Computed values

- KAgMgCl<sub>6</sub> (C2): r2SCAN+rVV10 EFG tensor eigenvalue V<sub>zz</sub> for Mg -1.54 ×10²¹ V/m², Mg quadrupolar asymmetry parameter η<sub>Q</sub> 0.83, absolute value of the nuclear quadrupole coupling constant of magnesium 7.39 MHz, frequency of the uppermost Mg NQR line 2.01 MHz
- Er<sub>5</sub>Si<sub>3</sub> (P6<sub>3</sub>/mcm): r2SCAN EFG tensor eigenvalue V<sub>zz</sub> for Si 2.97 ×10²¹ V/m², Si quadrupolar asymmetry parameter η<sub>Q</sub> 0.09